DFT results

With r²SCAN, we obtain for the (311) surface plane of HfTiW4 in F-43m an adsorption energy of whole H2O in r2SCAN of -1.13 eV. With r²SCAN, we obtain for the (100) surface plane of Bi4O4S3 in Amm2 an adsorption energy of whole H2O in r2SCAN of -0.65 eV. With r²SCAN, we obtain for the (001) surface of GdRuIn5 in P4/mmm an adsorption energy of whole H2O in r2SCAN of -0.88 eV. With r²SCAN, we obtain for the (01-13) surface plane of BiIn2Te3 in P-3m1 an adsorption energy of whole H2O in r2SCAN of -0.38 eV. With r²SCAN, we obtain for the (10-10) surface plane of Hf5GaSn3 in P63/mcm an adsorption energy of whole H2O in r2SCAN of -0.87 eV. With r²SCAN, we obtain for the (110) surface of In2AsS in P4/mmm an adsorption energy of whole H2O in r2SCAN of -0.37 eV. With r²SCAN, we obtain for the (001) surface plane of stannite Cu2CdSnTe4 an adsorption energy of whole H2O in r2SCAN of -0.36 eV. Calculations on the (010) surface of Mn2ZnN in Cmcm with r²SCAN yield an adsorption energy of whole H2O in r2SCAN of -0.38 eV. Calculations on the (10-13) surface of CrNi3Sb4 in P-3m1 with r²SCAN yield an adsorption energy of whole H2O in r2SCAN of -0.81 eV. With r²SCAN, we obtain for the (100) surface plane of Ti5SiSb2 in I4/mcm an adsorption energy of whole H2O in r2SCAN of -1.17 eV. With r²SCAN, we obtain for the (116) surface plane of BaCu2Sb2 in I4/mmm an adsorption energy of whole H2O in r2SCAN of -0.74 eV. Calculations on the (21-30) surface of Pd7B3 in P63mc with r²SCAN yield an adsorption energy of whole H2O in r2SCAN of -0.55 eV. With r²SCAN, we obtain for the (10-10) surface plane of Pd25Ge9 in P-3 an adsorption energy of whole H2O in r2SCAN of -0.46 eV. Calculations on the (110) surface plane of CsCl-type FeRh with r²SCAN yield an adsorption energy of whole H2O in r2SCAN of -0.55 eV. With r²SCAN, we obtain for the (100) surface plane of TiPd3In in C2/c an adsorption energy of whole H2O in r2SCAN of -1.02 eV. With r²SCAN, we obtain for the (110) surface plane of CsCl-type GdCd in Pm-3m an adsorption energy of whole H2O in r2SCAN of -0.81 eV.